| crystal | symmetry | system | method | remark | result |
|---|---|---|---|---|---|
| LaCu₂In₃ | P6/mmm | - | MACE-MPA-0 (machine-learned potential) | - | elastic constant C44 36.64 GPa; Poisson's ratio (Hill average) 0.301; longitudinal speed of sound in a polycrystal 3.825 km/s; transverse speed of sound in a polycrystal 2.039 km/s; elastic Debye temperature 242.1 K |
| W₄Nb₇Mo | I4/mmm | - | SevenNet-l3i5 (machine-learned potential) | - | lowest optical phonon at the zone centre (negative if imaginary) 69.75 cm⁻¹ |
| BaLuCu₂Ge₂ | P3̄m1 | - | PET-OMat-S (machine-learned potential) | - | volume 21.9 Å³ per atom |
| Hf₃NbC₄ | Cmmm | - | DFT (PBEsol) | - | energy of formation -0.93 eV per atom |
| CuBi₂F₈ | C2/m | - | DFT (r2SCAN) | doubtful | hole mass (harmonic mean over directions) 3.986 m_e |
| BaCaCu₄Si₄N₂ | Cmmm | - | DFT (r2SCAN) | - | volume 15.7 Å³ per atom |
| Pd₂In₃ | P3̄m1 | -1.6% equibiaxial strain in (0001) | HSE03 | - | density of states within about 0.2 eV of the Fermi level 0.249 states/eV per atom |
| RbAg2RhF6 | R-3 | - | SevenNet-l3i5 (machine-learned potential) | - | elastic constant C44 11.02 GPa; Poisson's ratio (Hill average) 0.377; longitudinal speed of sound in a polycrystal 3.164 km/s; transverse speed of sound in a polycrystal 1.406 km/s; elastic Debye temperature 181.7 K |
| SrSnF6 | P312 | +5.4% shear strain between [11-20] and [1-100] | WC | - | energy relative to the unstrained cell 0.967 meV/atom; shear stress 0.327 GPa |
| HgZnTe₂ | P4̄m2 | - | MACE-MPA-0 (machine-learned potential) | without LO-TO splitting | top optical phonon 163 cm⁻¹ |
| Mg₄Bi₂O | I4/mmm | - | r2SCAN+rVV10 | doubtful: the gap is so narrow that the bands may be inverted | mean electron mass 0.23 electron masses |
| Ga2AlAs3 | P3m1 | +3.6% biaxial strain in the (0001) plane, other dimensions held | DFT (PBEsol) | - | lowest optical phonon at the zone centre (negative if imaginary) 38.07 cm⁻¹ |
| TiGe₃C₄ | P3m1 | - | DFT (r2SCAN) | - | energy of formation 0.20 eV per atom |
| Zr2GeC | R-3m | - | DFT (r2SCAN) | - | density 6.704 g/cm³; mean distance to the nearest neighbour 2.457 Å; lattice constant a 3.367 Å; lattice constant c 20.22 Å; mean distance from the Ge site to its 12 nearest neighbours 3.114 Å |
| Li₂CaMgBr₄Cl₂ | P1 | uniaxially strained by -2% along [010] | DFT (PBEsol) | without LO-TO splitting | top optical phonon 302 cm⁻¹ |
| BaInGa₂Ge | Imm2 | - | hybrid DFT (HSE06) | - | density of states within about 0.2 eV of the Fermi level 0.263 states/eV per atom |
| B₅P₂AsBi₂ | C2 | at 20 GPa | DFT (r2SCAN) | - | longest distance from Bi to its first shell of neighbours 2.261 Å; change in volume -11.76 % |
| Gd₃GaO₆ | R3 | - | DFT (r2SCAN) | - | mean electron mass 0.44 electron masses |
| Hf2S4BrCl3 | P1 | - | HSE06+D3 | - | volume 24.6 Å³ per atom |
| Zr₂AgAuZn₂ | Amm2 | - | DFT (PBEsol) | - | volume 17.2 Å³ per atom |
| zinc-blende BeSe | F4̄3m | +4.5% shear deformation between [001] and [110] | DFT (r2SCAN) | - | energy relative to the unstrained cell 7.645 meV/atom; shear stress 3.153 GPa |
| TaWNb | Amm2 | - | SG4 | - | density of states within about 0.2 eV of the Fermi level 0.968 states/eV per atom |
| Pb₃CdSe₃Te | R3m | - | DFT (LDA) | doubtful: it includes the strain energy of another functional's geometry | energy of formation -0.44 eV per atom |
| TaAl₂ | Cmmm | - | optB86b-vdW | - | density of states within about 0.2 eV of the Fermi level 0.447 states/eV per atom |